DFT results

Crystal & Space group & Method & Rigidity modulus [GPa] & Tensile modulus [GPa] \\
\hline
kotoite-type Mn$_3$(BO$_3$)$_2$ & - & r2SCAN+U & 54 & 142 \\
Ho$_8$Cr$_7$TaO$_{32}$ & #121 & r2SCAN+U & 52 & 140 \\
CuBe$_2$InS$_4$ & #121 & r²SCAN & 42 & 109 \\
SrInP & Pnma & r²SCAN & 27 & 68 \\
DyRh3Si2 & P6/mmm & r²SCAN & 111 & 279 \\
Na$_{24}$LaEr$_7$Br$_{48}$ & #2 & r2SCAN+rVV10 & 10 & 26 \\
Pb$_6$GeO$_8$ & #216 & r2SCAN+rVV10 & 20 & 51 \\
LuScN$_2$ & #166 & r²SCAN & 158 & 375 \\
Mg$_2$ZrIr$_3$ & #65 & r²SCAN & 89 & 227 \\
CaZn$_2$ & #194 & r²SCAN & 35 & 87 \\
Ba$_2$V$_3$O$_9$ & #9 & r2SCAN+U & 39 & 102 \\
Heusler ScPd2In & Fm-3m & r²SCAN & 44 & 119 \\
Fe2(SO4)3 & P21/c & r2SCAN+U & 42 & 102 \\
RuZn$_4$ & #87 & r²SCAN & 52 & 139 \\
RbPt$_2$Te$_3$ & #166 & r2SCAN+rVV10 & 16 & 40 \\
ordered ScSe$_{0.8}$S$_{0.2}$ & #166 & r2SCAN+rVV10 & 49 & 125 \\
Cs3(SH)S & P21/c & r2SCAN+rVV10 & 5 & 13 \\
HoFeAl & #38 & r²SCAN & 57 & 141 \\
BaY$_4$O$_6$ & #63 & r²SCAN & 66 & 170 \\
LaRhSb & #62 & r²SCAN & 38 & 101 \\
WMn2B4 & Immm & r²SCAN & 210 & 502 \\
Y$_3$In & #194 & PBEsol & 29 & 73 \\
YFeAl4 & P21/m & r²SCAN & 58 & 143 \\
CaSn(BO$_3$)$_2$ & #148 & r²SCAN & 64 & 165 \\